Calculated properties

| Compound | Space group | Method | Result |
|---|---|---|---|
| L12 Al3Lu | - | r2SCAN meta-GGA | Lu 5d orbital occupancy per atom 2.9; occupied Lu 5d band center relative to the Fermi level -2.70 eV; Lu 4f orbital occupancy per atom 14; occupied Lu 4f band center relative to the Fermi level -4.63 eV; Al 3p orbital occupancy per atom 2.0; occupied Al 3p band center relative to the Fermi level -3.56 eV |
| Ga6GeTe10 | C2 | r²SCAN+rVV10 | Ga 4s orbital occupancy per atom 1.2; occupied Ga 4s band centre relative to the VBM -6.97 eV; Ga 4p orbital occupancy per atom 1.9; Ge 4s orbital occupancy per atom 1.9; occupied Ge 4s band centre relative to the VBM -6.82 eV; Ge 4p orbital occupancy per atom 2.0 |
| RhPt2Cu | R-3m | r2SCAN meta-GGA | Rh 4d orbital occupancy per atom 8.2; occupied Rh 4d band center relative to the Fermi level -2.74 eV; Pt 5d orbital occupancy per atom 9.0; occupied Pt 5d band center relative to the Fermi level -3.65 eV; Cu 3d orbital occupancy per atom 9.7; occupied Cu 3d band center relative to the Fermi level -2.45 eV |
| C12H6N2O2S2 | P21/c | r²SCAN+rVV10 | C 2p orbital occupancy per atom 2.5; occupied C 2p band centre relative to the VBM -5.65 eV; H 1s orbital occupancy per atom 0.6; occupied H 1s band centre relative to the VBM -7.54 eV; O 2p orbital occupancy per atom 4.6; occupied O 2p band centre relative to the VBM -4.41 eV |
| tetragonal BiGa2In9 | P4/mmm, No. 123 | r2SCAN meta-GGA | Ga 4p orbital occupancy per atom 1.7; occupied Ga 4p band center relative to the Fermi level -3.45 eV; Bi 6s orbital occupancy per atom 1.8; occupied Bi 6s band center relative to the Fermi level -10.61 eV; Bi 6p orbital occupancy per atom 3.0; occupied Bi 6p band center relative to the Fermi level -2.88 eV |
| Y4Pt2O | P21/m | r2SCAN meta-GGA | Y 4d orbital occupancy per atom 1.8; occupied Y 4d band center relative to the Fermi level -2.57 eV; Pt 5d orbital occupancy per atom 9.0; occupied Pt 5d band center relative to the Fermi level -3.49 eV; O 2p orbital occupancy per atom 4.8; occupied O 2p band center relative to the Fermi level -5.72 eV |
| Zr6CoNi | I4/mmm | r2SCAN meta-GGA | Zr 4d orbital occupancy per atom 3.2; occupied Zr 4d band center relative to the Fermi level -1.58 eV; Co 3d orbital occupancy per atom 7.8; occupied Co 3d band center relative to the Fermi level -2.33 eV; Ni 3d orbital occupancy per atom 8.8; occupied Ni 3d band center relative to the Fermi level -2.25 eV |
| monoclinic Pu2InF8 | Cm, No. 8 | r²SCAN+U | Pu 5f orbital occupancy per atom 4.8; occupied Pu 5f band center relative to the Fermi level -2.25 eV; F 2p orbital occupancy per atom 5.5; occupied F 2p band center relative to the Fermi level -5.22 eV |